Simulation summary

1. Cs3PS4 in Pnma: the study of doping limits (r2SCAN, against HSE06's band edges) E_F − E_V at the p-type doping limit 0.10 eV, upper limit of the Fermi level under n-type doping, measured down from the CBM 0.69 eV